DFT results

| Formula | Functional | Remark | Minimum energy thermochemically required for the reaction at 0 K [eV] |
|---|---|---|---|
| the gas-phase dissociative electron attachment e⁻ + AsO2Br → AsO2 + Br⁻ | r²SCAN-D4//ωB97X-D3(BJ) | not checked against measurements | -1.22 |